## monoclinic HfO$_{2}$ [P2$_{1}$/c], $\mathrm{N_{O}}$-$\mathrm{N_{O}}$, charge +3, spin 1/2, on the O site with 3 Hf at a mean 2.08 Å and the O site with 3 Hf at a mean 2.08 Å, about C1 symmetry, nucleus: Hf with 6 O at 2.03 to 2.23 Å and 1 N at 2.46 Å, 2.46 Å from the atom with the most spin
r2SCAN on HSE06 geometries results
remark: the isotropic part lacks core polarization
isotropic ¹⁷⁷Hf hyperfine coupling a: 19.7 MHz
axial ¹⁷⁷Hf hyperfine coupling b (A∥ = a + 2b): 2.90 MHz

## the aqueous equilibrium [Ba(H2O)9]²⁺ + NO3⁻ ⇌ [Ba(NO3)(H2O)8]⁺ + H2O, ligand, in any protonation state: nitrate
r2SCAN-D4/SMD//B3LYP-D4 with no outer waters results
remark: the same calculation in ωB97M-V/SMD missed its lab check; the method's mean absolute error on like measurements is 8.8 log units
log10 of the binding constant at 25 °C: 0.1

## Si(111), with one H on each top Si atom, then modified (H replaced by F: 0.9 per nm²), recoil ejection of F from the surface, kick along the outward normal to the F atom, which has 1 F-Si bond to the surface and is outermost, 1.15 nm² cell at 0 K
r2SCAN molecular dynamics results
remark: this method missed its lab check on differences between elements' cohesive energies; from the kinematics of one elastic head-on hit from behind, so not a sputtering threshold
minimum He ion energy to give the threshold recoil: 11.3 eV
minimum Ne ion energy to give the threshold recoil: 6.51 eV
minimum Ar ion energy to give the threshold recoil: 7.44 eV
minimum Kr ion energy to give the threshold recoil: 10.8 eV
minimum Xe ion energy to give the threshold recoil: 14.7 eV
minimum electron energy to give the threshold recoil: 53.5 keV

## •Si≡Si3 defect near the HfO$_{2}$/Si(001) interface, 0.7 Å into the Si from interface 2, the lower (001) face of Si against HfO2, total charge 0, reaction: Si-H → bare Si + H in a nearby bond
HISS + transition-state theory with a kT/h prefactor results
remark: one path at one site in one model; the same calculation in HSE06 missed its lab check
log10 of the zero-point-corrected forward rate per second (at 125 °C): -13.2
log10 of the zero-point-corrected forward rate per second (at 400 °C): -2.3

## YAG (Al$_{5}$O$_{12}$Y$_{3}$) [Ia-3d], $\mathrm{P_{i}}$ defect
r²SCAN results
distance from the P atom to its nearest neighbour, O (charge +5): 1.52 Å
distance from the P atom to its nearest neighbour, O (charge +3): 1.58 Å
distance from the P atom to its nearest neighbour, O (charge +1): 1.62 Å
distance from the P atom to its nearest neighbour, O (charge -1): 1.83 Å

## gas-phase dissociative ionization e⁻ + ZrF2(NMe2) → ZrF(NMe2)⁺ + F + 2 e⁻
B2GP-PLYP-D3(BJ)//ωB97X-D3(BJ) results
remark: not checked against measurements
thermochemical threshold energy at 0 K: 13.06 eV

## the reaction (CH3)2NNH2* + O* → CH3N(CH2)NH2* + OH* on Ru(0001)
harmonic transition-state theory on optB88-vdW//rev-vdW-DF2 results
remark: the same calculation in rev-vdW-DF2 missed its lab check on barriers
log10 of the forward rate constant in s⁻¹ (200 °C, per site at unit coverages): -1.8
log10 of the forward rate constant in s⁻¹ (300 °C, per site at unit coverages): 0.7
log10 of the forward rate constant in s⁻¹ (400 °C, per site at unit coverages): 2.4
log10 of the backward rate constant in s⁻¹ (300 °C, per site at unit coverages): 3.1

## α-cristobalite SiO$_{2}$(101) with 4.9 single Si-OH groups per nm², reaction O-Hf(C5H5)2Cl* + H2O → O-Hf(C5H5)2(OH)* + HCl (co-reactant's ligand exchange; following O-H* + HfCp2Cl2 → O-Hf(C5H5)2Cl* + HCl; the grafted Hf is bonded to one O of the surface), 1.63 nm² simulation cell
r2SCAN+rVV10 results
zero-point correction to the activation barrier (from the adsorbed state): -0.20 eV
zero-point correction to the transition-state energy (relative to the separated reactants): -0.08 eV
zero-point correction to the adsorption energy before reaction: 0.13 eV
zero-point correction to the reaction energy (from the separated reactants to the separated products): -0.04 eV

## AlH(CH$_{3}$)Cl(a) → AlH(CH$_{3}$)(a) + Cl(a) on the Al-terminated (110) face of Al$_{3}$Ti
harmonic transition-state theory on optB88-vdW//rev-vdW-DF2 results
remark: the same calculation in rev-vdW-DF2 missed its lab check on barriers
log10 of the forward rate constant in s⁻¹ (200 °C): 10.5
log10 of the forward rate constant in s⁻¹ (300 °C): 10.9
log10 of the forward rate constant in s⁻¹ (400 °C): 11.2
log10 of the backward rate constant in s⁻¹ (300 °C, per site at unit coverages): 12.6
log10 of the reaction probability per collision from the gas (300 °C): 0.0

## Pca2₁ HfO$_{2}$:N (3.12% anion-site substitution, 1.56% of O sites vacant for charge compensation), (111) film, ε$_{biaxial}$ = 0%, Hf$_{32}$O$_{61}$N$_{2}$ per cell
r2SCAN+rVV10 results
remark: not checked against measurements
lattice constant a: 5.237 Å
lattice constant b: 5.020 Å
lattice constant c: 5.061 Å

## splitting of a free SiHFI2 molecule into neutral SiFI2 and H fragments
r2SCAN-D4//ωB97X-D3(BJ) results
remark: not checked against measurements
bond dissociation energy at 0 K: 3.51 eV

## hexafluoroacetylacetone (enol) adsorbed on bare NiSi(010), in the setting Pnma, whose b is the shortest axis, coverage 0.89 per nm², intact
r2SCAN+rVV10 results
remark: the thin slab distorts; the surface is metastable, as it has a lower form
net Bader charge on the adsorbate: -1.90 e
work function change on adsorption: 0.16 eV

## an isolated pair of neutral Mo and I atoms, lowest electronic state found, relative to the separate atoms
scalar-relativistic r2SCAN results
remark: not checked against measurements
interaction energy (0.8 Å apart): 636.1 eV
interaction energy (0.9 Å apart): 404.9 eV
interaction energy (1 Å apart): 266.9 eV
interaction energy (1.1 Å apart): 178.7 eV
interaction energy (1.2 Å apart): 120.6 eV
interaction energy (1.3 Å apart): 81.93 eV

## H_i point defect near the interface of a-Al$_{2}$O$_{3}$ on a-SiO$_{2}$, on the a-SiO$_{2}$ side, 5.1 Å from interface 1, bonds: 1 O at charge +1, 1 Si at charge -1, Fermi level at the valence band maximum of a-Al$_{2}$O$_{3}$, chemical potential from H$_{2}$ molecules
HSE results
remark: one site in one model; not checked against measurements
formation energy (charge 0): 2.27 eV

## gaseous BCl3(OMe2), name: trichloro(dimethyl ether)boron
ωB97M-V//ωB97X-D3(BJ) results
remark: not checked against measurements; spin-contaminated; not a one-electron transition, so may not be a spectrum's first strong band
anion vertical detachment energy (the anion is in loosely held pieces): 5.73 eV

## O vacancy near the interface of m-HfO$_{2}$(001) on a-SiO$_{2}$, 4.6 Å into the amorphous SiO2 from interface 2, at a site bonded to 2 Si, Fermi level at the VBM of monoclinic HfO2, against O2 molecules
r²SCAN results
remark: one site in one model; not converged with the cell's size; not checked against measurements
formation energy (charge +2): 3.57 eV

## CH$_{3}$ on clean TiN(100), molecular adsorbate, areal density 0.86 nm⁻²
rev-vdW-DF2 results
shortest bond from adsorbate C to surface Ti: 2.18 Å

## gas-phase reaction TeMe(OMe) → TeMe + OMe
ωB97M(2)//PBE0-D3(BJ) results
remark: not checked against measurements; spin-orbit coupling is treated only roughly
bond dissociation enthalpy at 298 K: 214.6 kJ/mol

## Ta3Be2 [P4/mbm]
LAK results
remark: not checked against measurements
product ρλ of resistivity and mean free path (constant mean free path, along a): 12.0 ×10⁻¹⁶ Ω m²
product ρλ of resistivity and mean free path (constant mean free path, along c): 6.66 ×10⁻¹⁶ Ω m²
product ρλ of resistivity and mean free path (constant mean free path, averaged over directions): 9.48 ×10⁻¹⁶ Ω m²

## interstitial O near the interface of amorphous Al2O3 on amorphous InGaZn4O7, 0.3 Å into the amorphous Al2O3 from interface 2, bonded to 1 Al + 1 O at charge 0, bonded to 2 Al + 1 Ga at charge -2
HSE results
remark: one site in one model; a metastable level; not converged with the cell's size; this method missed its lab check
transition level above valence band of amorphous InGaZn4O7 (0/-1): 1.86 eV
transition level below conduction band of amorphous InGaZn4O7 (0/-1): 0.62 eV
transition level above valence band of amorphous Al2O3 (0/-1): 1.94 eV
transition level below conduction band of amorphous Al2O3 (0/-1): 3.50 eV
transition level above valence band of amorphous InGaZn4O7 (-1/-2): 1.45 eV
transition level below conduction band of amorphous InGaZn4O7 (-1/-2): 1.03 eV

## clean W(110) surface, reaction Ru(EtCp)2 → Ru(EtCp)* + EtCp* (Ru(EtCp)2 = bis(ethylcyclopentadienyl)ruthenium) at a full inhibitor layer of trimethoxy(propyl)silane (bound by Si(nPr)(OMe)3 → SiC5H13O2* + CH2O* + ½ H2; 2.0 per nm²), 1.48 nm² surface unit cell, gas-phase pressure of 10 Pa
transition-state theory on optB88-vdW//r2SCAN+rVV10 results
remark: not checked against measurements; a structure isn't fully relaxed; from a constrained structure, not a true saddle; includes a rearrangement of the surface; the inhibitors move aside, over an unknown barrier; with estimated vibrations
log10 of the rate constant of the reaction from the adsorbed state in s⁻¹ (250 °C): -27.9

## gaseous InCl3(CO), name: carbonyltrichloroindium
ωB97M-V//ωB97X-D3(BJ) results
remark: not checked against measurements
vertical ionization energy: 11.58 eV
adiabatic ionization energy: 10.63 eV
vertical electron affinity: 0.50 eV

## polar orthorhombic (Pca21) ZrO$_{2}$ with Ca on 3.12% of the cation sites and compensating vacancies on 1.56% of the O sites, Zr$_{31}$CaO$_{63}$ SQS (one configuration), (001) film, in-plane strain +2% biaxial, single domain, long axis labelled 1, polarization axis labelled 3 with its sense taken from the fluorite parent
r2SCAN+rVV10 results
clamped-ion piezoelectric constant e33: 0.57 C/m²
internal-strain part of the piezoelectric constant e33: -2.66 C/m²
clamped-ion elastic constant C33: 397 GPa

## the reaction MoO2(CH3)Br* + H* → MoO2Br* + CH4* on Mo(110)
RPBE//rev-vdW-DF2 results
remark: only an estimate, as no saddle converged
activation barrier from the separately adsorbed reactants: 1.58 eV

## β-Si$_{3}$N$_{4}$(0001) with surface densities of 6.0 nm⁻² for NH$_{2}$ and 6.0 nm⁻² for NH, loss peak (mostly the antisymmetric N-H stretch of weakly hydrogen-bonded NH2 bonded to Si) in the infrared difference spectrum (after less before, reacting groups only, field normal to the surface, 20 cm-1 line width) of the step N-H* + Hf(NEtMe)4 → N-Hf(NEtMe)3* + HNEtMe, slab model with a cell area of 1.5 nm²
r2SCAN+rVV10 results
remark: such values missed their lab check in r2SCAN+rVV10; the product may have lower forms
harmonic wavenumber: 3601 cm-1

## near-interfacial V_O in an amorphous HfO$_{2}$/In$_{3}$GaZn$_{2}$O$_{8}$ bilayer, both layers amorphous, layer: amorphous HfO$_{2}$, distance from interface 1: 0.4 Å, bonded atoms: 2 Hf + 1 In + 1 Zn
HISS results
remark: one site in one model; includes a wider rearrangement of the stack; not converged with the cell's size; a lower structure may be missing; the same calculation in HSE06 missed its lab check
effective correlation energy U (charge +1): -0.88 eV

## orthorhombic Ca-Pd-In compound CaPdIn [Pnma], r2SCAN-optimized geometry with lattice parameters b < a < c
HSE06 + Boltzmann transport with a constant mean free path results
remark: not checked against measurements
transverse orbital magnetoresistance Δρ/ρ (averaged over three axes, with field times mean free path at 100 T nm): 3.3 %
transverse orbital magnetoresistance Δρ/ρ (averaged over three axes, with field times mean free path at 1000 T nm): 65 %
longitudinal orbital magnetoresistance Δρ/ρ (averaged over three axes, with field times mean free path at 100 T nm): 1.6 %
longitudinal orbital magnetoresistance Δρ/ρ (averaged over three axes, with field times mean free path at 1000 T nm): 24 %

## bare InP(001)(2×4) mixed-dimer surface, reaction InCH3(g) → InCH3* (adsorption of a growth species), 2.77 nm² simulation cell
HSE06-D3(BJ)//r2SCAN+rVV10 results
remark: not checked against measurements; includes a rearrangement of the surface
adsorption energy (negative if bound): -1.72 eV

## fully passivated Ge(100)-2×1 with one OH on each dimer atom along one side of the row and one H on each along the other, band of the O-H stretch of OH bonded to Ge (2 modes per cell) at the reacting site before the step O-H* + Hf(NMe2)4 → O-Hf(NMe2)3* + HNMe2, slab model with a cell area of 1.3 nm²
rev-vdW-DF2 results
harmonic wavenumber (intensity-weighted mean): 3623 cm-1

## gaseous CoF4, name: cobalt tetrafluoride
ωB97X-D3(BJ) results
Hirshfeld charge on the Co atom: 0.72 e
Hirshfeld charge on each F atom: -0.18 e
Hirshfeld spin population on the Co atom: 3.41
Hirshfeld spin population on each F atom: 0.40

## breaking of the Si–C bond in Si(OH)$_{3}$-CH$_{2}$SiH$_{3}$ (model cluster for SiC or SiCO) by aqueous HF, dissociative reaction path, 1 M etchant, 4 added explicit waters
B3LYP-D4/C-PCM results
remark: this method missed its lab check
Gibbs energy rise at 25 °C (between the two points that set ωB97M-V's barrier): 158.1 kJ/mol

## polar orthorhombic (Pca21) HfO$_{2}$ with Al on 6.25% of the cation sites and compensating vacancies on 1.56% of the O sites, Hf$_{30}$Al$_{2}$O$_{63}$ SQS (one configuration), (111) film, in-plane strain +1% biaxial, single domain, long axis labelled 1, polarization axis labelled 3 with its sense taken from the fluorite parent
r²SCAN results
remark: not checked against measurements
elastic constant C11: 277 GPa
elastic constant C22: 378 GPa
elastic constant C33: 396 GPa
elastic constant C23: 125 GPa
elastic constant C13: 76 GPa
elastic constant C12: 98 GPa